First-principles data

NbIr5 (space group Cmmm), (151) surface | DFT-r2SCAN | E_surf 2.89 J/m^2
(111) Zr4Zn2S surface (space group Fd-3m) | DFT-r2SCAN | E_surf 1.36 J/m^2
(001) MgGa(HAsO4)(AsO4)·2H2O surface (space group P21) | r²SCAN+rVV10 | E_surf 0.72 J/m^2
(10-11) Pb2GeTeSe2 surface (space group P3m1) | r²SCAN+rVV10 | E_surf 0.40 J/m^2